Within HSE, a two-dimensional structure of Ge2 S5 Sb1 Sc1 (No. 156) (layer count 1) (remark: doubtful) is found to have a valence band maximum below the vacuum level of 6.91 eV.
Mg4 O5 Zn1(100) (No. 12) (t_film = 4.3 Å) was studied in r²SCAN, where its valence band maximum below the vacuum level equals 4.46 eV.
Within GGA-PBE, Ge1 N2 Zn1(11-20) (No. 160) (t_film = 4.8 Å) is found to have a valence band maximum below the vacuum level of 5.59 eV.
Within r²SCAN, Cd1 Pb1 S1 Se1(10-10) (No. 186) (t_film = 7.1 Å) is found to have a valence band maximum below the vacuum level of 5.52 eV.